Calculated properties

* (101)-oriented α-cristobalite SiO2 with a single-silanol surface concentration of 4.9 × 10¹⁴ cm⁻², C atom (in C4H12NSi; bonded to 3 H and N; one of 2 alike) of the adsorbed product of the step O-H* + SiMe2(NMe2)2 → O-SiMe2(NMe2)* + HNMe2, coverage 0.61 per nm²: HSE06 ΔSCF on r2SCAN+rVV10 geometries (remark: not checked against measurements; the product may have lower forms) C 1s core-level binding energy minus that of C bonded to 3 H and one N in SiMe2(NMe2)2(g) 0.27 eV
* clean m-HfO2(-111), C atom (in C4H12NSi; bonded to 3 H and Si; one of 2 alike) of reacted SiMe2(NMe2)2 (split into C4H12NSi (on Hf and O) and C2H6N (on Hf)), coverage 0.76 per nm²: HSE06 ΔSCF on r2SCAN+rVV10 geometries (remark: not checked against measurements; other products may be lower) C 1s core-level binding energy minus that of C bonded to 3 H and one Si in SiMe2(NMe2)2(g) 0.34 eV